DFT results

With r²SCAN shifted to the HSE06 gap, we obtain for SrZn(SO₄)₂ (R3̄) an E_onset (direct absorption, α = 1/μm) of 8.20 eV, a calculated onset energy in excess of the band gap Eg of 0.80 eV, an E_onset (direct absorption, α = 10/μm) of 8.42 eV, an α at 589 nm (direct transitions only) of 0.00 per μm and a maximum theoretical PV efficiency for a 0.5-micrometer-thick absorber (direct absorption only) of 0.0 %.